DFT results

amorphous gallium zinc oxide with an atomic Ga:Zn ratio of 1:2, Zn atom (neighbours O at 1.86, 1.93, 2.15 and 2.16 Å; nearest metal Zn at 2.81 Å; 3.08 Å from the defect) at interstitial H (charge +1; as a hydroxyl; nearest metals Zn at 2.4 Å, Ga at 2.4 Å, Zn at 2.5 Å, Zn at 2.7 Å and Ga at 2.9 Å)
functional: HSE06 ΔSCF on r2SCAN geometries
remark: not checked against measurements; a learned potential made the glass; without the cell's charged background, about 0.2 eV higher per unit of positive charge
Zn 2p core-level binding energy shift relative to the Zn average in the defect-free film: 0.30 eV

the reaction Ni(cyclo[C(CHCH3)CHCHCHCH])(EtCp)* → Ni(EtCp)* + cyclo[C(CHCH3)CHCHCHCH]* on Al-terminated NiAl(100)
functional: harmonic transition-state theory on optB88-vdW//rev-vdW-DF2
remark: the same calculation in rev-vdW-DF2 missed its lab check on barriers
log10 of the site-normalized backward rate constant in s⁻¹ at unit coverages, 300 °C: 0.5

ZnInGaO₄ (zinc indium gallium oxide) (#160), Al(In) defect, modeled as ordered, uncharged defect
functional: HSE06 (partly with r2SCAN force constants) + T-matrix
remark: not checked against measurements; the real, disordered material conducts heat much less well
lowest resonant phonon-scattering frequency, sharp or broad, from the scattering phase shifts: 4.2 THz

clean (0001) surface of β-Si₃N₄, C atom (in C8H12Pt; bonded to H, 2 C and Pt) of reacted Pt(MeCp)Me3 (split into C9H15Pt (on N and Si) and H (on N)), coverage 0.67 × 10¹⁴ cm⁻²
functional: r2SCAN on r2SCAN+rVV10 geometries
remark: the surface is metastable, as it has a lower form; other products may be lower
Bader atomic charge q(C) in the electronic ground state: -0.03 e